With r2SCAN meta-GGA, we obtain for IrCo₂NiSi₈ [C2/m] a ΔHf of -0.45 eV atom⁻¹.

Calculations on Ag₂In₂SeTe₃ [C2] with PET-MAD-S 1.6+D3(BJ) (machine-learned potential) yield a ΔHf of -0.38 eV atom⁻¹.

Calculations on CSi₂O₆ [C222] with RPBE (remark: doubtful: it includes the strain energy of another functional's geometry) yield a ΔHf of -1.76 eV atom⁻¹.

With SevenNet-0 (machine-learned potential), we obtain for Ni4N [P-43m] a ΔHf of 0.27 eV atom⁻¹.